We ran PBEsol on the (101) surface of MgSc4Zr [P4/mmm] (12.4 Å film) and found that its specific surface energy is 1.41 J/m². We ran PET-OMat-S (machine-learned potential) on the (10-11) facet of SrBi2O6 (strontium bismuth oxide) [P6_3/mcm] (6.6 Å film) and found that its specific surface energy is 0.95 J/m².